Simulation summary

Within GGA-PBE, YCoSn4 (space group Cmmm) is found to have a ΔEf of -0.3 eV per atom. Y2PCl3 (space group P4/mmm) (-1.5% biaxial strain in the (100) plane) was studied in GGA-PBEsol, where its energy relative to the unstrained structure equals 6.871 meV per atom and its average in-plane stress (tensile positive) equals -2.793 GPa.